- OH-terminated α-cristobalite SiO2(101) with 4.9 single Si-OH groups per nm², band of the Si-O stretch of OH bonded to Si (the lower in wavenumber of 2 such; one mode per cell) at the reacting site before the step O-Mo(NMe2)3* → O-MoH(NMe2)2* + MeN=CH2 (earlier: Mo(NMe2)4 binds at O-H and loses NMe2 as HNMe2), 1.6 nm² cell: DFT (PBEsol) (remark: not checked against measurements) I_IR per cell (E ⊥ surface) 19 km/mol